Simulation summary

| compound | symmetry | functional | net spin moment [μB/atom] |
|---|---|---|---|
| Co3Ru | P-6m2 | DFT (PBEsol) | 1.0 |